Within PET-OMat-S+D3(BJ) (machine-learned potential), Al₂Ga₃InN₆ [Cm] is found to have an E_form of -0.79 eV/atom. An isolated sheet of In₂SSe₂ [Cm] (1 ML) was studied in PBE+D3(BJ), where its E_form equals -0.49 eV/atom. Al₂In₄P₃As₃ [Cm] was studied in PET-OMat-S+D3(BJ) (machine-learned potential), where its E_form equals -0.26 eV/atom. Within SevenNet-l3i5 (machine-learned potential), ZnMg₂Si₂GeP₆ [Cm] is found to have an E_form of -0.24 eV/atom.